DFT (PBEsol) run on Al- and W-codoped o-ZrO2 (Pca2₁), Al at 6.25% and W at 3.12% of the cation sublattice, σ = 0, Zr29Al2WO64 SQS (one configuration), monodomain, direction 1 = longest axis, direction 3 = +P defined from the fluorite structure (remark: not checked against measurements) finished: elastic constant C11 = 281 GPa, elastic constant C22 = 350 GPa, elastic constant C33 = 353 GPa, elastic constant C23 = 115 GPa, elastic constant C13 = 82 GPa, elastic constant C12 = 106 GPa
B3LYP-D4/C-PCM run on second transition state in the aqueous cleavage of the Si-N bond of SiF3-N(SiH3)2 (a cluster model of silicon nitride) by H3PO4 with H3O⁺, 3 further explicit waters, etchant at 1 mol/L, its parts already together, associative path; at this point: H transfer finished: Si-N distance (bond to the leaving group) = 1.797 Å, magnitude of the imaginary frequency = 1002 cm-1
LAK on r2SCAN geometries run on amorphous In-Ga-Zn oxide (In:Ga:Zn = 2:3:1), O atom (bonded to 2 In and 2 Ga; 3.50 Å from the defect) at an O vacancy holding one H (charge +1; as H on metal; the missing O was bonded to 1 In and 2 Ga; nearest metals Ga at 1.8 Å, In at 2.2 Å, Ga at 2.9 Å, Ga at 3.4 Å and Ga at 3.6 Å) (remark: such values missed their lab check; a learned potential made the glass; includes a lasting rearrangement of the glass; the sign means little, as η is near 1) finished: quadrupole coupling C_Q of ¹⁷O = 2.56 MHz
transition-state theory on RPBE with PBEsol's prefactor run on isolated platinum adatom at a B step on Pt(111) (remark: the same calculation in r2SCAN+rVV10 missed its lab check on barriers; the program warned about an electronic state) finished: rate per path of hopping along the step's foot (25 °C) = 77 s⁻¹, rate per path of hopping along the step's foot (100 °C) = 9300 s⁻¹, rate per path of hopping along the step's foot (250 °C) = 2.2e+06 s⁻¹, rate per path of hopping along the step's foot (400 °C) = 4.5e+07 s⁻¹
r2SCAN+rVV10 run on (2×1) Si(100) with F on every dimer atom, one each, etch step (*Si)2SiF2 → the surface without it + SiF2(g) (SiF2 leaving; once the site has reacted with 1 F2), lateral cell area of 1.18 nm² (remark: this method missed its lab check on barriers; the saddle may be that of another motion) finished: activation barrier = 2.97 eV, reverse barrier (from the adsorbed products) = 0.15 eV, overall barrier (largest rise from any state to a later one, desorption included) = 3.32 eV
PBEsol ΔSCF on HSE06 geometries run on a-HfO2 on a-InGaZn4O7, Ga atom (bonded to 3 O at 1.86 to 1.90 Å and 1 N at 1.96 Å; bonded to the added N; 0.3 Å into the amorphous InGaZn4O7 from the interface) at an O vacancy with added NH (charge +4; 0.4 Å into the amorphous InGaZn4O7 from the interface) in a stack (remark: atoms' shifts narrowly missed their lab check; one small model of the interface; includes a wider rearrangement of the stack; atoms move off their sites; the passivant doesn't stay bonded at the defect) finished: core-level Ga 2p binding-energy shift (relative to the mean line inside the amorphous InGaZn4O7 without the defect) = 0.33 eV, initial-state part of the Ga 2p shift (relative to the mean line inside the amorphous InGaZn4O7 without the defect) = 0.56 eV, final-state (screening) part of the Ga 2p shift (relative to the mean line inside the amorphous InGaZn4O7 without the defect) = -0.23 eV
DFT (r2SCAN) run on amorphous In-Zn mixed oxide with a molar In-to-Zn ratio of 1:3, O atom (neighbours Zn at 1.93 Å (which has 3 O), Zn at 2.02 Å (4 O), Zn at 2.05 Å (4 O), In at 2.09 Å (5 O); 2.41 Å from the defect) at interstitial H (charge 0; as H on metal; nearest metals Zn at 1.7 Å, Zn at 1.8 Å, Zn at 2.5 Å, Zn at 2.8 Å and Zn at 2.8 Å) (remark: a learned potential made the glass; the structure isn't a minimum in HSE06; this form is never the stable one in HSE06) finished: isotropic ¹⁷O hyperfine coupling = -16.6 MHz, principal ¹⁷O hyperfine value (smallest in size) = -3.9 MHz, principal ¹⁷O hyperfine value (middle in size) = -4.0 MHz, principal ¹⁷O hyperfine value (largest in size) = -41.9 MHz
DFT (r2SCAN) run on amorphous InGaZnO4 of low density (4.75 g/cm³), Ga atom (neighbours O at 1.82, 1.84 and 1.89 Å; H at 1.64 Å; nearest metal In at 3.16 Å; 1.64 Å from the defect) at an O vacancy holding two H (charge 0; as two H on metals; the missing O was bonded to 2 In and 1 Ga; nearest metals Ga at 1.7 Å, In at 2.0 Å, In at 2.4 Å, Ga at 3.3 Å and Zn at 3.8 Å) (remark: not checked against measurements; a learned potential made the glass; with the core hole its sign may differ) finished: initial-state Ga 1s binding-energy shift (relative to its element's mean in the defect-free film) = 0.53 eV, initial-state Ga 1s binding-energy shift (relative to the same atom without the defect) = 0.71 eV
BEEF-vdW on rescaled rev-vdW-DF2 geometries run on single titanium atom substituted into the molybdenum lattice 2.1 Å beneath the (110) face (remark: the same calculation in rev-vdW-DF2 missed its lab check on pure metals) finished: substitution energy (Ti taken from solid Ti, Mo returned to solid Mo) = -0.88 eV, segregation energy (from the like site 4.4 Å deep, negative if this site is favored) = -0.01 eV
ωB97M-V//ωB97X-D3(BJ) run on unimolecular decomposition of ZnCl(NSi2H6)(g) to Zn(NSi2H6)(g) and Cl(g) (remark: not checked against measurements) finished: bond dissociation energy at 0 K = 4.54 eV
ωB97M-V//ωB97X-D3(BJ) run on gaseous [NbCl5]2, name: niobium pentachloride dimer finished: change in the cation's energy on relaxing from the neutral's geometry = -1.25 eV, change in the anion's energy on relaxing from the neutral's geometry = -0.46 eV
DFT (r2SCAN) run on substitutional F at the O site in a-InGaZnO with In:Ga:Zn = 1:1:4, E_F = CBM, chemical-potential references ½F2, ½O2 (remark: a learned potential made the glass; not checked against measurements) finished: standard deviation over sites of the formation energy (charge +1) = 0.30 eV